{"formula": "Zr2HgN", "sg": "P63/mmc", "case": "(20-21) face", "xc": "r²SCAN", "surface energy σ [J m-2]": 1.70}
{"formula": "Ti2NiSi2", "sg": "C2/m", "case": "(10-1) surface, no spin", "xc": "r²SCAN", "surface energy σ [J m-2]": 2.25}
{"formula": "CoPd3Si8", "sg": "Pm-3m", "case": "(110) face, spin-paired calculation", "xc": "r²SCAN", "surface energy σ [J m-2]": 1.08}
{"formula": "Ta2V3Ge", "sg": "P63/mmc", "case": "(11-21) face", "xc": "r²SCAN", "surface energy σ [J m-2]": 2.57}
{"formula": "W3Mn3B4", "sg": "Amm2", "case": "(102) surface", "xc": "r²SCAN", "surface energy σ [J m-2]": 3.15}
{"formula": "MgCdSn2P4", "sg": "I-4", "case": "(100) surface", "xc": "r²SCAN", "surface energy σ [J m-2]": 0.77}
{"formula": "BaCu2Te2", "sg": "Pnma", "case": "(111) face", "xc": "r²SCAN+rVV10", "surface energy σ [J m-2]": 0.61}
{"formula": "BaGe6", "sg": "Cmcm", "case": "(110) face", "xc": "r²SCAN", "surface energy σ [J m-2]": 0.46}
{"formula": "Sr24Hf5SnO36", "sg": "P-3", "case": "(11-21) surface", "xc": "r²SCAN", "surface energy σ [J m-2]": 1.05}
{"formula": "ZnRh2O4", "sg": "Fd-3m", "case": "(311) surface", "xc": "r²SCAN", "surface energy σ [J m-2]": 1.87}
{"formula": "CuCdF4", "sg": "I4/mcm", "case": "(101) face", "xc": "r²SCAN+U+rVV10", "surface energy σ [J m-2]": 0.83}
{"formula": "Y2In", "sg": "Pnma", "case": "(001) surface", "xc": "r²SCAN", "remark": "perhaps lowered by a distortion", "surface energy σ [J m-2]": 1.15}
{"formula": "Ca3ZnNi4(SO4)8", "sg": "C2/m", "case": "(100) face", "xc": "r²SCAN+U", "remark": "perhaps lowered by a distortion", "surface energy σ [J m-2]": 0.72}
{"formula": "CsCl-type YAl", "case": "(221) face", "xc": "r²SCAN", "remark": "perhaps lowered by a distortion", "surface energy σ [J m-2]": 1.26}
{"formula": "Sc2Al", "sg": "P63/mmc", "case": "(0001) face", "xc": "r²SCAN+rVV10", "surface energy σ [J m-2]": 1.62}
{"formula": "Ag2ZnGeTeS3", "sg": "Cm", "case": "(021) face", "xc": "r²SCAN+rVV10", "surface energy σ [J m-2]": 0.54}